DFT results

NaGaSe2 (I-42d)
functional: DFT-PBEsol
frequency of the lowest Γ-point optical mode (negative values denote imaginary frequencies): 50.58 cm⁻¹
relative permittivity ε_r (electronic contribution, averaged over directions): 5.635
direction-averaged n(0): 2.374

InAuTi (F-43m)
functional: DFT (LDA)
calculated electronic band gap: 0.5 eV

InAlGa2As4 (Amm2)
functional: TASK
calculated electronic band gap: 1.4 eV

IrLiSe2 (R-3m), +1.5% biaxial strain in the (11-20) plane
functional: DFT-PBEsol
remark: doubtful
static dielectric constant: 69